orthorhombic Y6AgIn5 (Cmmm, No. 65), under uniaxial strain of +1.6% in the [001] direction by DFT (r2SCAN) → DOS within ~0.4 eV of EF 0.577 states/eV per atom
monoclinic Mo4Rh8Co3Ni (Cm, No. 8) by vdW-DF-C09 → DOS within ~0.4 eV of EF 0.882 states/eV per atom
TaPt3Se8 (C2/m), at 2 GPa by r2SCAN+rVV10 → DOS within ~0.4 eV of EF 0.291 states/eV per atom
monoclinic HfZn3AlGa2 (C2/m, No. 12), C2/m ordering, 33% unlike pairs by DFT (PBEsol) → DOS within ~0.4 eV of EF 0.290 states/eV per atom, ΔE relative to the C2/m ordered structure (67% unlike pairs) 3.259 meV per atom
orthorhombic Ti5Ru6 (Immm, No. 71), -2% isotropic strain within the (100) plane by DFT (PBEsol) → DOS within ~0.4 eV of EF 0.692 states/eV per atom, E(ε) − E(0) 13.37 meV per atom, average in-plane normal stress (+ tensile, − compressive) -7.092 GPa
tetragonal V4MnMo3 (P4/mmm, No. 123), P4/mmm ordering, 33% unlike pairs by r2SCAN-L → DOS within ~0.4 eV of EF 0.722 states/eV per atom
triclinic PdPtNi2Si4 (P1, No. 1), P1 ordering, 67% unlike pairs by hybrid DFT (HSE06) → DOS within ~0.4 eV of EF 0.236 states/eV per atom
monoclinic Fe2Co2Al7 (C2/m, No. 12) by DFT (PBEsol) → DOS within ~0.4 eV of EF 0.605 states/eV per atom, spin polarization P close to the Fermi level -14.22 %, maximum atom-resolved spin moment 0.947 μB
HfZrZn12In2 (I4/mmm), on the lattice of HfZrPd12In2 by DFT (PBEsol) → DOS within ~0.4 eV of EF 0.434 states/eV per atom
Sr3Ta2O3S4 (P63), on the lattice of Ba3Ta2O3S4 by DFT (r2SCAN) → DOS within ~0.4 eV of EF 0.270 states/eV per atom
monoclinic In5GaAs2Sb4 (Pm, No. 6), under uniaxial strain of -0.5% in the [010] direction by DFT (r2SCAN) (remark: doubtful) → DOS within ~0.4 eV of EF 0.447 states/eV per atom
UWB4 (Cmmm), +1% biaxial strain in the (001) plane by DFT (r2SCAN) → DOS within ~0.4 eV of EF 0.475 states/eV per atom, spin polarization P close to the Fermi level 29.37 %
Fe4N3 (I4/mmm), spins ferromagnetic by DFT (PBEsol) → DOS within ~0.4 eV of EF 1.045 states/eV per atom, spin polarization P close to the Fermi level -41.20 %, maximum atom-resolved spin moment 1.868 μB
monoclinic Zr3PdNi3Bi4 (Pm, No. 6) by DFT (r2SCAN) → DOS within ~0.4 eV of EF 0.473 states/eV per atom
Co2RuNiCu3 (Fmm2), I4mm order with 40% unlike pairs by vdW-DF2 → DOS within ~0.4 eV of EF 0.969 states/eV per atom, spin polarization P close to the Fermi level -27.03 %, maximum atom-resolved spin moment 1.495 μB
cubic NbCoNiAl (F-43m, No. 216) by MS-B86bl → DOS within ~0.4 eV of EF 0.676 states/eV per atom, spin polarization P close to the Fermi level -42.43 %
orthorhombic CsUCuSe3 (Cmcm, No. 63), +1.5% isotropic strain within the (100) plane by SOGGA11 → DOS within ~0.4 eV of EF 0.879 states/eV per atom, spin polarization P close to the Fermi level 97.64 %, maximum atom-resolved spin moment 2.031 μB
Mo2Ti2S3Te5 (P3m1) by OFR2 → DOS within ~0.4 eV of EF 0.409 states/eV per atom
TaTiC (R3m) by SCAN+rVV10 → DOS within ~0.4 eV of EF 0.619 states/eV per atom
orthorhombic Sr3Fe2CuO8 (Pmmm, No. 47) by optB88-vdW → DOS within ~0.4 eV of EF 0.275 states/eV per atom, spin polarization P close to the Fermi level -40.45 %, maximum atom-resolved spin moment 2.838 μB
orthorhombic ordered Sr2InHg3Sn1.5Ge2.5 (Fmm2, No. 42) by MS1 → DOS within ~0.4 eV of EF 0.284 states/eV per atom
cabriite (Pd2CuSn), 4 GPa by DFT (r2SCAN) → DOS within ~0.4 eV of EF 0.433 states/eV per atom, enthalpy relative to the P4/mmm phase 28.89 meV per atom
Ba2MnNbO6 (Fm-3m), spins alternating (111) planes by AM05+SOC → DOS within ~0.4 eV of EF 0.276 states/eV per atom, maximum atom-resolved spin moment 3.500 μB, max. abs. orbital moment on a single atom 0.014 μB
Ni4CuAgIn6 (P2/m), +2.4% uniaxial strain along [100], other dimensions held by vdW-DF2 → DOS within ~0.4 eV of EF 0.469 states/eV per atom